First-principles data

Within LC-ωPBE-D3(BJ)/SMD//B3LYP-D4, the aqueous cleavage of the Si-Si bond of Si(OH)3-SiH2CH3 (a cluster model of carbon-doped silicon) by OH⁻ (associative attack at 1 molar etchant, with 3 more water molecules included explicitly) (remark: this method missed its lab check; the change with temperature is unreliable; B3LYP-D4 and ωB97M-V disagree, so the saddle may be misplaced) is found to have a log10 of the Eyring rate per bond in s⁻¹ (80 °C, 1 mol/L of etchant) of 2.4. Within DFT-r2SCAN, polar orthorhombic (Pca21) HfO2 with Gd on 6.25% of the cation sites, Si on 3.12% of the cation sites and compensating vacancies on 1.56% of the O sites (stress-free, one quasi-random Hf29Gd2SiO63 cell, single domain, axis 1 the long one and 3 along the polarization as counted from fluorite) (remark: not checked against measurements) is found to have an elastic constant C11 of 336 GPa, an elastic constant C22 of 377 GPa, an elastic constant C33 of 387 GPa, an elastic constant C23 of 127 GPa, an elastic constant C13 of 111 GPa and an elastic constant C12 of 129 GPa. the transition state of the gas-phase abstraction reaction between ScCl3 and CH3 to give ScCl2 and CH3Cl (doublet PES) was studied in ωB97X-D3(BJ), where its magnitude of the imaginary frequency equals 618 cm-1, its Sc-C distance (additional bond between the two reactants) equals 3.85 Å, its Sc-C Mayer bond order (additional bond between the two reactants) equals 0.20, its total Hirshfeld charge on the first reactant's atoms equals -0.09 e and its net spin population on the first reactant's atoms equals 0.57. An O atom (bonded to 1 In and 3 Zn; 3.71 Å from the defect) at interstitial H (charge +1; as a hydroxyl; nearest metals In at 2.6 Å, In at 2.6 Å, Zn at 2.8 Å, In at 2.8 Å and Zn at 3.0 Å) in low-density a-InGaZnO4 (ρ = 4.75 g/cm³) was studied in LAK on r²SCAN geometries (remark: such values missed their lab check; a learned potential made the glass), where its quadrupole coupling C_Q of ¹⁷O equals 2.79 MHz. Within HSE06 on r²SCAN geometries, an O atom (bonded to 3 Ga at 1.90 to 2.13 Å) in amorphous Ga2O3 (quenched structure 4, no defects) (remark: such values missed their lab check; a learned potential made the glass) is found to have a quadrupole coupling C_Q of ¹⁷O of 5.37 MHz. Within r²SCAN ΔSCF on r²SCAN+rVV10 geometries, a surface Ru atom (bonded to 6 Al and 4 Ru, and to S of the adsorbate; 0.2 Å above the adsorbate-free surface's top heavy atom) beside reacted SF6 (split into F3S (on Ru), 2 × F (on Al and Ru) and F (on Al)) on bare (110) face of RuAl (adsorption density 1.00 nm⁻²) (remark: its lab check passed, but had no case like this; its calibration, in a metal, may not carry over; other products may be lower) is found to have a core-level Ru 3d5/2 binding energy (from the Fermi level, calibrated to one measured line) of 279.52 eV. a free-standing (100) film of 5 cation layers cut from cubic (fluorite, Fm-3m) CeO2 (bare) was studied in r²SCAN+rVV10 (remark: not checked against measurements; the k-mesh can miss a band edge), where its electron affinity (from the bulk band edge, mean of both faces) equals 5.37 eV. A Zn atom (bonded to 4 O; 3.21 Å from the defect) at an O vacancy holding one H (charge -1; as H on metal; the missing O was bonded to 1 Ga and 2 Zn; nearest metals Ga at 1.8 Å, Zn at 2.0 Å, Zn at 2.6 Å, Zn at 3.2 Å and Zn at 3.7 Å) in amorphous mixed oxide of indium, gallium and zinc in the atomic proportions 1:1:2 was studied in LAK on r²SCAN geometries (remark: such values missed their lab check; a learned potential made the glass; it may ionize in a larger cell; metals trap two of the electrons, and in HSE06 such forms are almost never as stable as charge +1; includes a lasting rearrangement of the glass), where its quadrupole coupling C_Q of ⁶⁷Zn equals 16.3 MHz.